First-principles data

1. tetragonal CGeSi₂ (space group P4̄m2), -1.5% strain along the [100] axis, no transverse cell relaxation: DFT-r2SCAN (remark: without LO-TO splitting) highest Γ-point phonon frequency 674 cm^-1